Calculated properties

r2SCAN with semicore states run on amorphous InGaZnO_x (In/Ga/Zn molar ratio 5/1/6), In atom (bonded to 6 O at 2.14 to 2.30 Å), pristine, quenched model 2 (remark: such values missed their lab check, which had only other elements; a learned potential made the glass) finished: quadrupole coupling C_Q of ¹¹⁵In = 107 MHz
a mean-field microkinetic model on rev-vdW-DF2 (worse than guessing on published processes) run on IrCl(CO)3/H2O2 thermal ALD process for Ir on Ir(111), doses: 10 Pa for 2 s then 100 Pa for 10 s, with 5 s purges (remark: this model missed its lab check; the model has no sink for the precursor's carbon, so any that stays limits growth; by-products leave only because the model's crowding weakens their binding; unlimited, CVD-like growth from an endless supply of gas; the outcome rests on a by-product's vapour pressure, which is very unsure) finished: net Ir growth per cycle (400 °C) = 2200 atoms/nm²
HSE06 run on an adatom of Cr on free-standing monolayer 2H-WS2 (remark: such values missed their lab check) finished: transition level above valence band (+1/0) = 1.57 eV, transition level below conduction band (+1/0) = 0.79 eV, transition level relative to the vacuum level (+1/0) = -4.54 eV
r2SCAN+rVV10//rev-vdW-DF2 run on Ta(CH3O)3(NH)_ad on N-term. ε-TaN(10-11) (remark: the same calculation in rev-vdW-DF2 missed its lab check) finished: formation energy (against Ta(s), CH4(g), H2O(g), NH3(g) and H2(g)) = -3.64 eV
B2GP-PLYP-D3(BJ)//ωB97X-D3(BJ) run on gas-phase dissociation GaMe2(OiPr) → GaMe(OiPr) + CH3 (remark: not checked against measurements) finished: bond dissociation energy at 0 K = 3.15 eV
r2SCAN+rVV10 with HSE06 band edges run on As2Se3 (C2/m), carbon interstitial, best-case growth conditions for incorporation, μ_C = 0 eV with the elemental standard state as zero (remark: a lower state may be missing; the defect may not keep this charge in a larger cell; not checked against measurements) finished: formation energy with Fermi level at valence band top (charge +3) = 2.48 eV
scalar-relativistic r2SCAN run on F + Re system (two neutral atoms in free space), lowest-lying electronic state obtained finished: highest occupied orbital energy (0.2 Å apart) = -5.08 eV, highest occupied orbital energy (0.25 Å apart) = -5.16 eV, highest occupied orbital energy (0.3 Å apart) = -4.63 eV, highest occupied orbital energy (0.35 Å apart) = -4.12 eV, highest occupied orbital energy (0.4 Å apart) = -4.15 eV, highest occupied orbital energy (0.45 Å apart) = -4.13 eV
HSE06 on r2SCAN geometries run on amorphous In-Ga-Zn oxide (In:Ga:Zn = 5:1:3), O atom (bonded to 2 In, 1 Ga and 1 Zn; 2.91 Å from the defect) at an O vacancy holding two H (charge +2; as one H on metal and a hydroxyl; the missing O was bonded to 2 In and 1 Zn; nearest metals In at 2.0 Å, In at 2.1 Å, Zn at 2.3 Å, In at 3.2 Å and Zn at 3.3 Å) (remark: such values missed their lab check; a learned potential made the glass) finished: quadrupole coupling C_Q of ¹⁷O = -1.12 MHz
LDA run on 5-layer stack of GaS in AbbA BccB AbbA BccB AbbA stacking, stacking written from the bottom layer up, anion sites capitalized (remark: not checked against measurements) finished: mean electrostatic potential at layer 2's atoms minus layer 1's (from the bottom) = -18.2 mV, mean electrostatic potential at layer 3's atoms minus layer 2's (from the bottom) = 24.6 mV, mean electrostatic potential at layer 4's atoms minus layer 3's (from the bottom) = -24.6 mV, mean electrostatic potential at layer 5's atoms minus layer 4's (from the bottom) = 18.2 mV
r2SCAN+rVV10 run on tetragonal (P42/nmc) Hf0.5Zr0.5O2 with La on 12.5% of the cation sites and compensating vacancies on 3.12% of the O sites, clamped to the polar phase's (001) plane at 0% biaxial strain, in its own lowest orientation, one quasi-random Hf14Zr14La4O62 cell (remark: the tetragonal cell is distorted, and is tetragonal only on average) finished: density = 7.936 g/cm³, effective polar phonon frequency = 255 cm-1
DD-RSH-CAM run on cubic InP (F-43m), potassium interstitial (remark: a lower state may be missing; this method missed its lab check) finished: highest stable charge = 1 e, lowest stable charge = 0.00 e
PBEsol ΔSCF on r2SCAN+rVV10 geometries run on OH-terminated amorphous SiO2 (4.1 OH nm⁻²), F atom (in FN; bonded to N; accepting an H bond from O) of reacted NF3 (split into FNO (with O from the slab, with no bond to the surface) and 2 × F (on Si)), adsorbate coverage of 0.69 per nm² (remark: its lab check passed, but had no case like this; one small patch, and a learned potential made the glass; the surface is metastable, as it has a lower form; other products may be lower; less sure, as electrons probably drifted into a level that the hole pulls down) finished: core-level F 1s binding energy (from the vacuum level of the adsorbate-free surface, calibrated to one measured line) = 690.79 eV